[SevenNet-l3i5+D3(BJ) (machine-learned potential)] ordered Cs0.5K0.5SbO2 (space group C2) (remark: doubtful: it relaxed to a cell whose proportions differ from the given one's by over 8%): GH = 10.23 GPa, E_VRH = 26.48 GPa, largest normal-mode wavenumber at the simulation cell's Brillouin-zone center = 641.4 cm-1, mixing energy relative to CsSbO2 and KSbO2 in the C2/c structure = 24.41 meV atom⁻¹, isotropic Poisson ratio (VRH) = 0.295, speed of sound (longitudinal, polycrystalline) = 2.783 km s⁻¹
[PET-OMat-S (machine-learned potential)] Ir2RhAl3 (space group Cmmm): GH = 99.20 GPa, E_VRH = 257.9 GPa, isotropic Poisson ratio (VRH) = 0.300, speed of sound (longitudinal, polycrystalline) = 5.485 km s⁻¹, aggregate shear-wave velocity VS = 2.933 km s⁻¹, Debye characteristic temperature from elastic data = 408.2 K